first intermediate in the aqueous cleavage of the Si-H bond of SiF3-H by F⁻, 3 further explicit waters, etchant at 1 mol/L, associative path; at this point: adduct / ωB97M-V/SMD//B3LYP-D4 / Wiberg bond index of the Si–H bond to the leaving group 0.83 / intrinsic atomic orbital (IAO) charge on the Si center 1.80 e / leaving H atom charge (IAO) -0.24 e
yttrium telluride YTe3 (Cmcm, #63), r2SCAN structure, axes a < c < b / HSE06 + Boltzmann transport with a constant mean free path (remark: not checked against measurements; without dispersion, so weakly bound layers or chains may lie too far apart) / three-axis-averaged transverse orbital Δρ/ρ(0) at Bℓ = 100 T nm (ℓ the mean free path) 2.1 % / three-axis-averaged transverse orbital Δρ/ρ(0) at Bℓ = 1000 T nm (ℓ the mean free path) 89 % / longitudinal orbital MR ratio [ρ(B) − ρ(0)]/ρ(0) at Bℓ = 100 T nm, three-axis mean 0.54 % / longitudinal orbital MR ratio [ρ(B) − ρ(0)]/ρ(0) at Bℓ = 1000 T nm, three-axis mean 14 %